Computed values

Task: estimate the SevenNet-l3i5 (machine-learned potential) result for monoclinic Pt8Ge3Si5 in Pm ((001) biaxial strain, ε = +0.5%).
Answer: V/N 16 Å³ per atom

Task: estimate the PBE result for a two-dimensional structure of SnI2 (stannous iodide) (at the lattice parameters of PbI2).
Answer: CBM depth below vacuum 3.9 eV

Q: What does LDA give for trigonal In5GaN6 in P3m1?
A: The V/N is 15 Å³ per atom.

Task: estimate the PET-MAD-S 1.6+D3(BJ) (machine-learned potential) result for rhombohedral Zn2PBr in R3m ((0001) biaxial strain, ε = +2%).
Answer: min. optical phonon freq. at Γ (imag. as negative) 57.39 cm-1

Task: estimate the SevenNet-0 (machine-learned potential) result for monoclinic HfVO4 in Pc.
Answer: polycrystalline shear modulus in the Voigt-Reuss-Hill approximation 63.13 GPa, Hill-averaged Young's modulus 170.4 GPa, Poisson's ratio (Voigt–Reuss–Hill average) 0.350, polycrystalline P-wave velocity 6.086 km s⁻¹, isotropic aggregate VS 2.926 km s⁻¹ and ΘD (elastic) 440.2 K

Task: estimate the r2SCAN result for a two-dimensional structure of AuBr (aurous bromide).
Answer: computed Eg 2.4 eV

Task: estimate the rev-vdW-DF2 result for a two-dimensional structure of SnSSe (+1.2% equibiaxial in-plane strain) (remark: doubtful).
Answer: CBM depth below vacuum 5.4 eV

Task: estimate the PBE result for hexagonal NaSb3O9 in P6/mmm ((0001) biaxial strain, ε = -1%).
Answer: lattice constant a 7.430 Å, cell parameter along the c axis 3.973 Å, density 4.652 g/cc, average nearest-neighbor distance ⟨dNN⟩ 2.021 Å, shortest Na–neighbor distance in the first coordination shell 2.552 Å and first-shell Na bond distance (max.) 2.552 Å

Q: What does LDA give for orthorhombic Mn3Fe3Ga2 in Amm2?
A: The mean density of states in a window of roughly ±0.2 eV centred on EF is 1.082 states/eV per atom, the spin polarization near the Fermi level is 32.84 % and the max. atomic spin moment ms is 1.659 μ_B.

Task: estimate the PET-OMat-S+D3(BJ) (machine-learned potential) result for rhombohedral Zr3Si3N8 in R3.
Answer: elastic stiffness coefficient c44 73.65 GPa, Poisson's ratio (Voigt–Reuss–Hill average) 0.289, polycrystalline P-wave velocity 7.269 km s⁻¹, isotropic aggregate VS 3.959 km s⁻¹ and ΘD (elastic) 579.0 K

In the lab, ZnO (P63mc) shows a band gap of 3.35 eV (wurtzite, 300 K, direct).
Q: What does GW (G0W0@LDA) give for ZnO (zinc monoxide)?
A: The computed Eg is 2.4 eV.

Q: What does GW (G0W0@PBE) give for cubic Rb2TaNbO6 in Fm-3m?
A: The computed Eg is 2.6 eV.

Q: What does r2SCAN give for PtAgRhAl in Pmmm?
A: The density is 12.09 g/cc, the average nearest-neighbor distance ⟨dNN⟩ is 2.708 Å and the mean distance between the rhodium site and the 12 closest atoms is 2.769 Å.

Q: What does PBE0 give for monoclinic ScYAl4N6 in Cm?
A: The computed min. direct gap is 4.769 eV.

Task: estimate the r2SCAN result for rhombohedral Li3Fe3PdO8 in R-3m.
Answer: V/N 10 Å³ per atom

Task: estimate the PET-MAD-S 1.6 (machine-learned potential) result for tetragonal YSc2InN4 in I4/mmm.
Answer: elastic stiffness coefficient c44 127.2 GPa, Poisson's ratio (Voigt–Reuss–Hill average) 0.225, polycrystalline P-wave velocity 7.731 km s⁻¹, isotropic aggregate VS 4.607 km s⁻¹ and ΘD (elastic) 652.9 K